{"formula": "4H-SiC", "sg": "P63mc", "case": "Cl on C's site next to vanadium (V, which isn't a vacancy) on Si's site, on the hexagonal site of C and the hexagonal site of Si, net spin 2 μB at charge 0 and 3 μB at charge -1, in a metastable form at charge 0", "xc": "HISS", "remark": "the spin is unsure; depends on the cell's size; such values missed their lab check", "emission width at 0 K (hole capture at charge -1) [eV]": 0.51}